Computed values

K2SnO2 [#2] by r2SCAN+rVV10 -> density 3.59 g/cm³, energy above competing phases -7 meV/atom, cohesive energy 3.78 eV/atom
Cu2MgSnTe4 [#82] by r2SCAN -> density 5.41 g/cm³, energy above competing phases 26 meV/atom, cohesive energy 3.11 eV/atom
Pt2CuZn [#123] by r2SCAN -> density 15.61 g/cm³, energy above competing phases 2 meV/atom, cohesive energy 4.60 eV/atom, states at Fermi level 0.35 per eV per atom
Y2(CN2)3 [#167] by r2SCAN -> density 2.77 g/cm³, energy above competing phases 7 meV/atom, cohesive energy 6.37 eV/atom
IrZn3 [#221] by r2SCAN -> density 11.86 g/cm³, energy above competing phases 47 meV/atom, cohesive energy 3.11 eV/atom, states at Fermi level 0.38 per eV per atom
ordered Sn0.75Ge0.25O2 [#71] by rev-vdW-DF2 -> density 6.61 g/cm³, energy above competing phases 31 meV/atom
ordered Mg0.5Hg0.25Cd0.25Se [#82] by r2SCAN+rVV10 -> density 5.15 g/cm³, energy above competing phases 25 meV/atom, cohesive energy 3.02 eV/atom
La6Fe9Al4As [#140] by r2SCAN -> density 6.22 g/cm³, energy above competing phases 53 meV/atom, cohesive energy 4.46 eV/atom, states at Fermi level 0.80 per eV per atom
Zr2CTe [P63/mmc] by LDA -> density 7.73 g/cm³, energy above competing phases -58 meV/atom, states at Fermi level 0.21 per eV per atom
Cd5OS4 [#119] by r2SCAN+rVV10 -> density 5.14 g/cm³, energy above competing phases 53 meV/atom, cohesive energy 3.02 eV/atom
Li16Mn7ZrTe8O48 [#146] by r2SCAN+U -> density 5.15 g/cm³, energy above competing phases 72 meV/atom
Sc2ZnGe2 [#127] by r2SCAN -> density 5.51 g/cm³, energy above competing phases 19 meV/atom, cohesive energy 4.16 eV/atom, states at Fermi level 0.33 per eV per atom
CsCd(NO2)3 [R3] by r2SCAN+rVV10 -> density 4.04 g/cm³, energy above competing phases 101 meV/atom, cohesive energy 3.80 eV/atom
Bi2OSe2 [#129] by vdW-DF-cx -> density 8.26 g/cm³, energy above competing phases 38 meV/atom
Nb3WMo [#107] by r2SCAN+rVV10 -> density 11.00 g/cm³, energy above competing phases 10 meV/atom, cohesive energy 6.98 eV/atom, states at Fermi level 0.68 per eV per atom
Mn6GaSnC2 [#123] by r2SCAN -> density 6.74 g/cm³, energy above competing phases -6 meV/atom, cohesive energy 4.20 eV/atom, states at Fermi level 0.43 per eV per atom
SrCo2(AsO4)2 [#110] by r2SCAN+U -> density 5.11 g/cm³, energy above competing phases -14 meV/atom
orthorhombic BiCrO3 by r2SCAN -> density 8.83 g/cm³, energy above competing phases 22 meV/atom, cohesive energy 4.70 eV/atom [experiment: BiCrO3 (perovskite, C2/c): density = 8.715 g/cm³ (from unit-cell volume)]
Ca3V2O8 [#166] by r2SCAN -> density 3.22 g/cm³, energy above competing phases 37 meV/atom, cohesive energy 5.99 eV/atom [experiment: Ca3V2O8 (II, trigonal, R3c): density = 3.177 g/cm³ (X-ray)]
chalcopyrite BeSiAs2 [I-42d] by rev-vdW-DF2 -> density 4.07 g/cm³, energy above competing phases -98 meV/atom
BiSc4Te3 [#194] by r2SCAN -> density 6.14 g/cm³, energy above competing phases 5 meV/atom, cohesive energy 4.37 eV/atom, states at Fermi level 0.54 per eV per atom
B4C [#8] by r2SCAN -> density 2.54 g/cm³, energy above competing phases -42 meV/atom, cohesive energy 6.60 eV/atom [experiment: B12C3 (boron carbide type, R-3m): density = 2.52 g/cm³; B4C (R-3m): cohesive energy = 3020 kJ/mol, or 6.26 eV per atom]
Hf2Te [P4/nmm] by r2SCAN+rVV10 -> density 10.99 g/cm³, energy above competing phases 15 meV/atom, cohesive energy 5.87 eV/atom, states at Fermi level 0.58 per eV per atom
LiSnF5 [#15] by r2SCAN -> density 3.68 g/cm³, energy above competing phases 8 meV/atom, cohesive energy 4.17 eV/atom
Lu2TiO5 [#63] by r2SCAN -> density 7.10 g/cm³, energy above competing phases 74 meV/atom, cohesive energy 7.03 eV/atom
LaMgPd2Al [#129] by r2SCAN -> density 6.45 g/cm³, energy above competing phases 18 meV/atom, cohesive energy 4.26 eV/atom, states at Fermi level 0.59 per eV per atom
Sr4Sn4O11 [P1] by r2SCAN -> density 6.17 g/cm³, energy above competing phases 75 meV/atom, cohesive energy 5.05 eV/atom
RbCuTe3 [P-1] by r2SCAN -> density 5.22 g/cm³, energy above competing phases 49 meV/atom, cohesive energy 2.73 eV/atom
MgIn8Ga16Al6TeO48 [C2], no spin by r2SCANh -> density 5.77 g/cm³
RhH [#225], without spin polarization by r2SCAN -> density 10.72 g/cm³, cohesive energy 3.82 eV/atom, states at Fermi level 1.228 per eV per atom
ScIn [#141] by r2SCAN -> density 5.76 g/cm³, cohesive energy 3.65 eV/atom, states at Fermi level 0.944 per eV per atom
Bi3AsTe3 [#160] by r2SCAN+rVV10 -> density 7.92 g/cm³, energy above competing phases 34 meV/atom, cohesive energy 2.77 eV/atom